We ran ωB97X-D3(BJ) on the gas-phase reaction Hf(CH3)2Cp2 + cyclo[NHSiH2NHSiH2] → Hf(cyclo[NSiH2NHSiH2])(CH3)Cp2 + CH4 (second reactant: a molecular model of a silazane ring of two Si; surface modeled: silicon nitride) and found that its newly formed Hf–N bond distance in product 1 is 2.06 Å, its Mayer bond order of the new Hf-N bond in the first product is 0.97, its net atomic charge of Hf in the first product by Hirshfeld partitioning is 0.56 e, its length of the newly formed H–C bond in the second product is 1.10 Å and its MBO of the newly formed H–C bond in product 2 is 1.00.

We ran PBEsol ΔSCF on HSE06 geometries on a Si atom (bonded to 1 O at 1.61 Å and 3 C at 1.84 to 1.98 Å; 2.2 Å from the defect's centre; 0.2 Å into the 4H-SiC from the interface at the C face (000-1) of 4H-SiC) at interstitial C (charge +2; 2.3 Å into the 4H-SiC from the interface at the C face (000-1) of 4H-SiC) in a stack of SiO2 on polar 4H-SiC surfaces (remark: atoms' shifts narrowly missed their lab check; one small model of the interface; the frozen core made Si's shifts 12% too large in test molecules) and found that its Si 2p BE shift (reference: mean peak position inside defect-free 4H-SiC) is 1.91 eV, its initial-state part of ΔEB(Si 2p) w.r.t. the mean EB of interior sites in 4H-SiC with the defect absent is 1.67 eV and its final-state shift ΔE_final(Si 2p) vs. the mean line inside defect-free 4H-SiC is 0.24 eV.

We ran RPBE ΔSCF on r2SCAN+rVV10 geometries on a C atom (in CH3AlCl; bonded to 3 H and Al, and to Ir of the surface) of reacted AlMe2Cl (split into CH3AlCl (on Ir and O) and CH3 (on O)) on Ir(111), with a quarter layer of O in fcc hollows (2×2) (coverage 0.98 per nm²) (remark: not checked against measurements; other products may be lower) and found that its C 1s XPS chemical shift vs. gas-phase Al(CH3)2Cl (its C bonded to 3 H and Al), corrected by adding the work function of the surface without the adsorbate is -0.78 eV.

We ran r2SCAN with HSE06 band edges + a polaron self-interaction correction on the La_Ti defect in tetragonal BaTiO3 (best-case growth conditions for incorporation, μ_La = -7.53 eV and μ_Ti = -8.88 eV with the elemental standard states as zero) (remark: the perfect host is probably unstable at 0 K; not checked against measurements) and found that its formation energy E_f of the defect with charge 0 for a Fermi level at the top of the valence band is 2.73 eV.